Calculated properties

When the reaction Co* + 2 HCl(g) + CO(g) → Co vacancy holding 2 H + CoCl2(CO)(g) at a top Co atom (originally bonded to 5 O) on bare CoO(100) (1.42 nm² cell) is calculated with HSE06-D3(BJ)//r2SCAN+rVV10 (remark: not checked against measurements; a structure isn't fully relaxed; another spin state is close in energy), the total reaction energy per atom removed is 0.21 eV.

We ran r2SCAN+rVV10 on an MFM capacitor at 0 V (ferroelectric: Pca21 Hf0.5Zr0.5O2 (111), both electrodes: Pt (111)) (6 cation planes thick, ordered alloy, fcc Pt strained to fit the film, abrupt single-domain model, polarization counted from cubic fluorite, with 1/2 O removed for each outermost cation at its top interface, polarized toward the top interface, planes counted from the interface that the polarization points away from) (remark: not checked against measurements; an electrode reconstructed) and found that its average cation Bader charge in cation layer 1 is 2.63 e, its average cation Bader charge in cation layer 2 is 2.67 e, its average cation Bader charge in cation layer 3 is 2.67 e, its average cation Bader charge in cation layer 4 is 2.67 e, its average cation Bader charge in cation layer 5 is 2.67 e and its average cation Bader charge in cation layer 6 is 2.46 e.

We ran DFT (r2SCAN) on Ge on the Zr site (Ge_Zr) in ZrN (No. 225) (remark: not checked against measurements) and found that its solution energy of Ge relative to bulk Ge and bulk Zr is 5.70 eV.

We ran optB88-vdW on rev-vdW-DF2 geometries on an ordered monolayer of the sulfonic acid C8H18O3S (R-SO3H → RSO3* + ½ H2, R = octyl) on bare Ni(111) (4.81 molecules per nm², 1 per cell) (remark: not checked against measurements; noisy by about 0.05 eV) and found that its work function Φ of the uncoated substrate is 5.38 eV.

We ran PBE0-D3(BJ)/SMD//B3LYP-D4 on SiGe cluster model SiH2(GeH3)-H undergoing Si-H oxidation by aqueous ClO⁻ (1 M etchant, +3 explicit H2O, multi-step oxidation) (remark: this method missed its lab check; the change with temperature is unreliable; only the oxidant's O transfer was searched, and its Cl transfer may be much faster) and found that its log10(k_Eyring/s⁻¹) per bond at 80 °C with 1 mol/L etchant is 1.2.

When polar o-Hf0.5Zr0.5O2 co-doped on the cation sublattice with Y (9.38%) and V (9.38%) (zero stress, single Hf13Zr13Y3V3O64 SQS, single domain, axis 1 ∥ long axis, axis 3 ∥ P (fluorite reference)) is calculated with r2SCAN+rVV10 (remark: not checked against measurements; the polar phase is strongly distorted; uncertain, as one strain is very soft), the piezoelectric strain coefficient d31 is -30.7 pm/V, the piezoelectric strain coefficient d32 is -17.5 pm/V, the piezoelectric strain coefficient d15 is -176.8 pm/V and the piezoelectric strain coefficient d24 is -5.9 pm/V.

When thermal MoCl5/Si3H8 ALD of MoSi2 on tetragonal MoSi2(110) with Mo/Si termination (doses: 10 Pa for 2 s then 100 Pa for 10 s, with 5 s purges) is calculated with a mean-field microkinetic model on rev-vdW-DF2 (worse than guessing on published processes) (remark: this model missed its lab check; some by-products' volatility is assumed; no growth of MoSi2; that may be false, as this functional puts deposition too far uphill; the amount may depend on the film's assumed reach), the net Mo growth per cycle at 100 °C is 0.00 atoms/nm², the net Si growth per cycle at 100 °C is 0.00 atoms/nm², the net Mo growth per cycle at 200 °C is 0.00 atoms/nm², the net Si growth per cycle at 200 °C is 0.00 atoms/nm², the net Mo growth per cycle at 300 °C is 0.057 atoms/nm² and the net Si growth per cycle at 300 °C is 0.11 atoms/nm².

When a surface Hf atom (bonded to 4 O and 2 F, and to F of the adsorbate; 3.3 Å below the adsorbate-free surface's top heavy atom) beside intact adsorbed MoF6 on amorphous HfO2 bearing 6.7 fluorine atoms per square nanometer (0.84 nm⁻² coverage) is calculated with HSE06 ΔSCF on r2SCAN+rVV10 geometries (remark: its lab check passed, but had no case like this; one small patch, and a learned potential made the glass; the surface is metastable, as it has a lower form; its calibration, in a metal, may not carry over; a bond of the surface opens; less sure for a transition metal in a compound), the Hf 4f7/2 binding energy (referenced to the vacuum level of the adsorbate-free surface, calibrated to one measured line) is 22.74 eV.

When a shorted capacitor of wurtzite Al0.67Sc0.33N (0001) between Ru(0001) electrodes (8 cation planes thick, ordered alloy with zigzag chains of the rarer cation, hcp Ru strained to fit the film, abrupt single-domain model, with 1 N added for each outermost cation at its top interface, polarized away from the top interface) is calculated with HSE06 band edges on the r2SCAN+rVV10 line-up (remark: this method missed its lab check), the E_C − E_F at the interface that the polarisation points away from is 2.82 eV, the E_C − E_F at the interface that the polarisation points towards is 1.93 eV, the Schottky barrier for holes Φ_Bp (P away from the contact) is 1.19 eV and the Φ_p (P pointing toward the interface) is 2.09 eV.

We ran DFT-PBEsol on (Ta, N) co-substituted perovskite BaTiO3 (1 Ta on Ti sites and 1 N on O sites per 8 formula units) (T = 0 K, single domain, strain fixed at the zero-stress geometry, most favorable configuration found, SG Cm, pseudocubic a ≤ b ≤ c) (remark: the same calculation in r2SCAN+rVV10 missed its lab check; seems to include a switch that may be irreversible; the cell is polar, so this may be a frozen ferroelectric's response) and found that its relative permittivity ε_r in the b direction from the D–E chord between ±1 MV/cm is 242, its ΔP_b at 1 MV/cm (stiffer polarity) is 4.62 μC/cm2, its b-axis energy storage density (ESD) at 1 MV/cm in the stiffer sense is 2.19 J/cm³, its induced polarization ΔP at E = 1 MV/cm in the more polarizable sense of b is 38.11 μC/cm2 and its energy stored per unit volume in a 1 MV/cm field along the softer of the ±b directions is 4.34 J/cm³.

We ran r2SCAN on r2SCAN+rVV10 geometries on 2H-WSe2 (P63/mmc) with Br on 6.25% of the Se sites (2.0×10²¹ cm⁻³) (bulk layered crystal, periodic array of neutral dopants, at the undoped r2SCAN+rVV10 lattice) (remark: the same calculation in HSE06 missed its lab check) and found that its spin-orbit correction to the optical effective mass m*_opt in a rigid-band model of the pristine host at equal electron density is 14 %.

We ran rev-vdW-DF2 on MoOF4(ads) → MoOF3(ads) + F(ads) on Mo(110) at an Al precoverage of 14.3 nm⁻² (slab area 1.12 × 10⁻¹⁴ cm² per cell) (remark: this method missed its lab check on clean surfaces' barriers) and found that its transition-state level on the energy profile, with the gas-phase reactant as zero is -3.06 eV and its TS energy shift, covered minus clean surface, gas-referenced is 0.37 eV.

We ran DFT (r2SCAN) on B on Si's site next to interstitial Na in α-quartz SiO2 (P3221) (in its lowest form at each charge) (remark: not checked against measurements) and found that its E(+/0) - E_VBM is 0.27 eV, its shift per unit pressure of the (+1/0) defect level measured from the valence band edge, E_T − E_V is -47 meV/GPa and its ∂(E_CBM − ε(+1/0))/∂P is 140 meV/GPa.

When the Si-vacancy pair (Si_B–V_B) in BN (No. 216) (charge 0, spin 1, about Cs symmetry, nucleus: B with 4 N at 1.52 to 1.59 Å, 3.06 Å from the atom with the most spin, mean of 2 alike) is calculated with hybrid DFT (HSE06) (remark: in a test radical the isotropic part was over 25% off the all-electron value), the ¹¹B Fermi contact term A_iso is -6.01 MHz and the dipolar hyperfine coupling T of ¹¹B (A∥ = a_iso + 2T) is 1.27 MHz.

When the etch step (*Si)(*SiF)2SiF + F2(g) → (*Si)(*SiF)SiF2 + *SiF2 (F2 breaking the Si-Si chain bond) on (110)-oriented silicon in which every top surface atom carries one F atom (simulation box with 1.25 nm² in-plane area) is calculated with r2SCAN+rVV10, the Δμ_z per cell (TS − initial surface, z pointing out of the surface) is -0.07 e Å.

When a vacuum-separated HfO2 (101) slab containing 6 cation planes and constructed from the tetragonal structure (space group P42/nmc) (indexed on a 3.6 × 3.6 × 5.2 Å cell, with 2 H2O taken up on each face, doped with 1 Al for Hf and 1 interstitial H per 45 Å² cell, dopants in the outermost cation layer at the face with the lower vacuum level before doping) is calculated with r2SCAN+rVV10 (remark: this method missed its lab check; the doped film is only metastable; the doped film is only metastable with the dopants in the middle), the segregation energy relative to the film center (negative = favorable) is -1.406 eV per Al.

When an O atom (in C5O5W; bonded to C; O-C 1.13 Å) of the adsorbed product of the step W(CO)6 → W(CO)5* + CO* on uncovered (111) face of platinum (0.94 nm⁻² coverage) is calculated with PBEsol ΔSCF on r2SCAN+rVV10 geometries (remark: its lab check passed, but had no case like this; the program warned about the relaxation's electronic state; the product may have lower forms; a charge-transfer final state, so the main line may lie higher), the O 1s binding energy (referenced to the Fermi level, calibrated to one measured line) is 532.65 eV.

When H⁺ release from aqueous [Y(C6H6O7)(H2O)5]⁺ to form dissolved [Y(C6H5O7)(H2O)5] (ligand, in any protonation state: citrate) is calculated with PBE0-D3(BJ)/SMD//B3LYP-D4 with no outer waters and a literature proton hydration energy (remark: the same calculation in ωB97M-V/SMD missed its lab check; the method's mean absolute error on like measurements is 4.1 log units), the pKa value at 25 °C is 3.3.

We ran rev-vdW-DF2 on an ordered monolayer of the sulfonic acid C6H6O3S (R-SO3H → RSO3* + ½ H2, R = phenyl) on clean Au(111) single-crystal surface (areal density 4.58 nm⁻², 2-molecule supercell) (remark: without the herringbone reconstruction) and found that its mean number of surface anchoring bonds is 3 per molecule and its mean d(O_mol–Au_surf) is 2.37 Å.

We ran HSE06 on r2SCAN geometries on an O atom (bonded to 4 In; 2.97 Å from the defect) at an O vacancy (charge +2; the missing O was bonded to 4 In; nearest metals In at 2.2 Å, In at 2.6 Å, In at 2.7 Å, In at 2.8 Å and In at 3.6 Å) in a-In2O3 (remark: such values missed their lab check; a learned potential made the glass; includes a lasting rearrangement of the glass) and found that its ¹⁷O quadrupole coupling constant (C_Q) is -1.97 MHz.

We ran transition-state theory on r2SCAN+rVV10 on a single Mo adatom at a B step (with a triangular microfacet) of Re(0001) (remark: this method missed its lab check on barriers; the prefactor is assumed, and may be tenfold off) and found that its step-down rate per path via exchange with a step-edge atom at 25 °C is 0.00026 s⁻¹, its step-down rate per path via exchange with a step-edge atom at 100 °C is 0.42 s⁻¹, its step-down rate per path via exchange with a step-edge atom at 250 °C is 2000 s⁻¹ and its step-down rate per path via exchange with a step-edge atom at 400 °C is 210000 s⁻¹.

When an O atom (bonded to 1 In and 3 Zn; 3.32 Å from the defect) at an O vacancy holding two H (charge 0; as two H on metals; the missing O was bonded to 2 In and 2 Zn; nearest metals Zn at 2.1 Å, Zn at 2.1 Å, In at 2.2 Å, In at 2.8 Å and Zn at 3.2 Å) in a-In-Zn-O (cation ratio In:Zn = 1:5) is calculated with DFT (r2SCAN) (remark: not checked against measurements; a learned potential made the glass; with the core hole its sign may differ), the ΔE_B(O 1s, initial state) with respect to the pristine-film O average is 0.04 eV and the initial-state O 1s core-level binding energy shift relative to the same atom in the defect-free structure is 0.02 eV.

When the removal of one surface atom as W(g) on initially bare W(110), after adsorbing 3.5 Br per nm² (0.85 nm² cell) is calculated with r2SCAN+rVV10 (remark: not checked against measurements; an upper bound), the lowest removal energy found among the sites, with any ligands supplied by the surface is 9.57 eV.

When aqueous [Co(C3H2O4)2(H2O)2]⁻ (octahedral, singlet, ligand bound by 4 carboxyl O; ligand, in any protonation state: malonate) is calculated with ωB97M-V/SMD//B3LYP-D4 with no outer waters, the lowest Co–O(carboxyl) Wiberg bond index is 0.38, the greatest Wiberg BO of any Co–O(carboxy) bond is 0.45 and the Co–OH2 Wiberg bond index is 0.27.